- Ti3WPd2 (Cmmm), at 3 GPa: PET-MAD-S 1.6 (machine-learned potential) (remark: without LO-TO splitting) highest zone-center phonon 274 cm-1
- K2In2SiGe3O12 (P1): r2SCAN meta-GGA highest zone-centre vibration of the computed cell 982.2 cm⁻¹, energy of mixing from KInGe2O6 and KInSi2O6 in the C2/c structure 2.613 meV/atom
- ZnK2RbCsP2 (R3m): DFT (PBEsol) electron effective mass 0.28 m_e
- Zn4SSe2Te (R3m): DFT (PBEsol) calculated smallest direct gap 0.365 eV